Simulation summary

optB88-vdW//rev-vdW-DF2 predicts that the reaction Ru(hfac)2(CO)2* → Ru(hfac)2(CO)* + CO* on Ru(0001) precovered with 12.6 Si per nm² (1.59 nm² cell, hfac: hexafluoroacetylacetonate) (remark: the same calculation in rev-vdW-DF2 missed its lab check on clean surfaces' barriers; the layer has a lower arrangement that the search missed; the surface itself rearranges; the search may have missed a lower arrangement of the layer) has a TS energy vs. gas-phase reactant of -0.46 eV.
r²SCAN+rVV10//rev-vdW-DF2 predicts that the MoSi2(110) surface step Si3H8(a) → SiH3SiHSiH3(a) + H(a) (tetragonal phase, Mo/Si-terminated) (remark: the same calculation in rev-vdW-DF2 missed its lab check; it probably has a faster way to split) has a TS energy vs. gas-phase reactant of -3.19 eV.
rev-vdW-DF2 predicts that adsorbed Ti(CH3)Cl3 splitting into adsorbed TiCl3 and adsorbed CH3 on the Al-terminated (110) facet of Al3Ti, precovered with 5.7 C2H5 nm⁻² (1.4 nm² cell) (remark: this method missed its lab check on clean surfaces' barriers; the program warned about an electronic state; the layer rearranges into a higher form than its reference, and a lower one may exist; a lower path may have been missed; only an estimate, as no saddle converged) has a TS energy vs. gas-phase reactant of 1.60 eV.
rev-vdW-DF2 gives the reaction IrCp(CO)2* → IrCp(CO)* + CO* on Ir(111) precovered with 5.6 NH per nm² (1.61 nm² cell) (remark: this method missed its lab check on clean surfaces' barriers; the layer has a lower arrangement that the search missed; counts from the reactant's rearranged layer; the top may be too high, as its layer is in a higher form than the reactant's; the search may have missed a lower arrangement of the layer) a TS energy vs. gas-phase reactant of -1.84 eV.
rev-vdW-DF2 predicts that Al(CH3CH(CH2)CH3)2(EtCp)(ads) → Al(CH3CH(CH2)CH3)2(ads) + EtCp(ads) on RuAl(110) with mixed Al/Ru termination (remark: this method missed its lab check) has a TS energy vs. gas-phase reactant of -3.33 eV.
optB88-vdW//rev-vdW-DF2 predicts that the reaction MoH2Cp2* → MoH2(cyclo[CCHCHCHCH])(Cp)* + H* on Mo(321) precovered with 10.8 H per nm² (1.67 nm² cell) (remark: the same calculation in rev-vdW-DF2 missed its lab check on clean surfaces' barriers) has a TS energy vs. gas-phase reactant of -2.21 eV and a transition-state energy relative to that on the clean surface, both referenced to the gas phase of 1.53 eV.
r²SCAN+rVV10//rev-vdW-DF2 predicts that the reaction Rh(CH2CHCHCH2)(Cp)* → Rh(cyclo[CCHCHCHCH])(CH2CHCHCH2)* + H* on Rh(111) precovered with 7.6 CO per nm² (1.57 nm² cell) (remark: the same calculation in rev-vdW-DF2 missed its lab check on clean surfaces' barriers; the barrier may be too low, as DFT didn't follow the whole path; the slab's lower magnetic state isn't used) has a TS energy vs. gas-phase reactant of -2.32 eV and a transition-state energy relative to that on the clean surface, both referenced to the gas phase of 0.42 eV.
RPBE//rev-vdW-DF2 predicts that the elementary step SiCl3F* → SiCl3* + F* on the Si-terminated (210) surface of HfSi (cell with b < c < a) (remark: the path may rise further; only an estimate, as no saddle converged; further bonds break past the saddle) has a TS energy vs. gas-phase reactant of 0.24 eV.